| formula | system | method | remark | energy of the heaped or upright form less the flat-lying form [eV] |
|---|---|---|---|---|
| In_2 on clean AlN(10-10) | unreacted with the surface | DFT (PBEsol) | the same calculation in r2SCAN+rVV10 missed its lab check | 1.03 |
| In4 cluster on H-terminated Si(111) (one H per top Si atom) | unreacted with the surface | HSE06+D3(BJ)//r2SCAN+rVV10 | the same calculation in r2SCAN+rVV10 missed its lab check; a larger cell may hold a lower, longer shape; rests on an intact structure that is metastable against reacting with the surface; the program warned about an electronic state | 0.25 |
| a 4-atom W cluster on bare β-Si3N4(0001) | unreacted with the surface | rev-vdW-DF2 | the same calculation in r2SCAN+rVV10 missed its lab check; the surface is metastable, as it has a lower form; the flat form isn't level | -0.70 |
| Pt3 cluster on defective freestanding 1L-MoS2, with 1 of every 16 top-face S atoms missing | unreacted with the surface | rev-vdW-DF2 | the same calculation in r2SCAN+rVV10 missed its lab check | 0.53 |
| Ag_3 on clean TiN(100) | unreacted with the surface | RPBE | the same calculation in r2SCAN+rVV10 missed its lab check | 0.63 |
| a 6-atom Ru cluster on monolayer WS2 | unreacted with the surface | DFT (PBEsol) | the same calculation in r2SCAN+rVV10 missed its lab check; its magnetic state differs between methods; the flat form isn't level | -1.54 |
| Ni_2 adsorbed on a 2D h-BN monolayer | unreacted with the surface | DFT (PBEsol) | the same calculation in r2SCAN+rVV10 missed its lab check | 0.03 |
| 6-atom Sn nanocluster on Ru(0001) with O occupying 25% of the hcp hollows in a (2×2) superstructure | unreacted with the surface | r2SCAN+rVV10 | this method missed its lab check; a larger cell may hold a lower, longer shape; the slab's magnetism may be an artefact | 0.95 |
| a 2-atom Cu cluster on α-cristobalite SiO2(101) with 4.9 Si-CH3 per nm² | unreacted with the surface | HSE06+D3(BJ)//r2SCAN+rVV10 | the same calculation in r2SCAN+rVV10 missed its lab check | -0.40 |
| a 4-atom Ti cluster on bare GaN(10-10) | unreacted with the surface | HSE06+D3(BJ)//r2SCAN+rVV10 | the same calculation in r2SCAN+rVV10 missed its lab check; a much lower form may have been missed; rests on an intact structure that is metastable against reacting with the surface; the flat form isn't level | 2.93 |
| W5 cluster on Al(111) | unreacted with the surface | r2SCAN+rVV10 | this method missed its lab check; rests on an intact structure that is metastable against reacting with the surface | 0.09 |
| Mo_4 on clean ZrN(100) | unreacted with the surface | DFT (PBEsol) | the same calculation in r2SCAN+rVV10 missed its lab check | 2.68 |
| a 2-atom Pt cluster on Mo(110) | unreacted with the surface | DFT (PBEsol) | the same calculation in r2SCAN+rVV10 missed its lab check | 3.71 |
| Mg5 cluster on W(110) | unreacted with the surface | r2SCAN+rVV10 | this method missed its lab check | 1.58 |
| Ir_3 on clean TiC(100) | unreacted with the surface | r2SCAN+rVV10 | this method missed its lab check | 1.78 |
| Ir6 cluster on Ir(111) | unreacted with the surface | RPBE | the same calculation in r2SCAN+rVV10 missed its lab check | 0.91 |
| Au_6 on clean GaAs(110) | unreacted with the surface | DFT (PBEsol) | the same calculation in r2SCAN+rVV10 missed its lab check; the flat form isn't level | 0.34 |
| a 5-atom Mo cluster on θ-TaN(0001), with a full layer of NH in the places of the next N | unreacted with the surface | DFT (PBEsol) | the same calculation in r2SCAN+rVV10 missed its lab check; a much lower form may have been missed; rests on an intact structure that is metastable against reacting with the surface; an idealized termination | -3.39 |
| W_2 cluster supported on a MoTe2 monolayer | unreacted with the surface | DFT (PBEsol) | the same calculation in r2SCAN+rVV10 missed its lab check; rests on an intact structure that is metastable against reacting with the surface | 0.21 |
| a 4-atom Ru cluster on bare rutile TiO2(110) | unreacted with the surface | HSE06+D3(BJ)//r2SCAN+rVV10 | the same calculation in r2SCAN+rVV10 missed its lab check; depends on the slab's thickness | 0.25 |
| Ru_4 on clean RuAl(110) | unreacted with the surface | r2SCAN+rVV10 | this method missed its lab check; the slab's magnetism may be an artefact | 1.89 |
| Cu_5 cluster on fluorinated α-Al2O3(0001) (15.3 bridging F/nm²) | unreacted with the surface | rev-vdW-DF2 | the same calculation in r2SCAN+rVV10 missed its lab check | 0.18 |
| Rh_3 on clean NiAl(110) | unreacted with the surface | RPBE | the same calculation in r2SCAN+rVV10 missed its lab check | 2.04 |
| Ag_6/ZnO(10-10) (wurtzite, bare surface) | unreacted with the surface | rev-vdW-DF2 | the same calculation in r2SCAN+rVV10 missed its lab check | 0.06 |
| Ag_3 on bare Ge(100)-p(2×2) featuring buckled surface dimers, no passivation | unreacted with the surface | rev-vdW-DF2 | the same calculation in r2SCAN+rVV10 missed its lab check; may include a change of the surface itself; an atom lies within the surface | 0.81 |
| Ti_2 cluster supported on a WSe2 monolayer | unreacted with the surface | HSE06+D3(BJ)//r2SCAN+rVV10 | the same calculation in r2SCAN+rVV10 missed its lab check | 0.85 |
| Rh6 cluster on Ta(110) | unreacted with the surface | r2SCAN+rVV10 | this method missed its lab check | 3.45 |
| supported W_4 on the bare CoSi2(111) surface terminated by the Si-Co-Si trilayer | unreacted with the surface | RPBE | the same calculation in r2SCAN+rVV10 missed its lab check; rests on an intact structure that is metastable against reacting with the surface; the flat form isn't level | -0.34 |
| iridium cluster (n = 4) on a graphene support | unreacted with the surface | r2SCAN+rVV10 in VASP | this method missed its lab check | -1.02 |
| Cu3 cluster adsorbed on the clean (-111) surface of monoclinic ZrO2 | unreacted with the surface | r2SCAN+rVV10 | this method missed its lab check | 0.34 |
| Mn4 cluster on Cu(111) | unreacted with the surface | DFT (PBEsol) | the same calculation in r2SCAN+rVV10 missed its lab check | 0.96 |
| Cu_5/WC(0001)-W (clean surface, W-terminated) | unreacted with the surface | RPBE | the same calculation in r2SCAN+rVV10 missed its lab check | 0.75 |